Computed values

Compound & Symmetry & Case & Method & Remark & Orientationally averaged κ_lat at room temperature from r2SCAN [W/mK] & Lowest principal lattice thermal conductivity at room temperature from the phonon Boltzmann equation with r2SCAN force constants [W/mK] & Anisotropy factor κ_lat(max)/κ_lat(min) at room temperature from the BTE with the r2SCAN meta-GGA \\
\hline
EuGd₃S₄ & R3̄m & temperature: 300 & Boltzmann equation in r2SCAN & without scattering by electrons or spins; metallic, and in good metals electrons carry most of the heat; the lattice part leaves out scattering by electrons, so may be too high & 60.34 & 59.41 & 1.02 \\
MgMnTe₂ & I4̄2d & temperature: 300 & Boltzmann equation in r2SCAN & without scattering by spins & 12.2 & 11.89 & 1.04 \\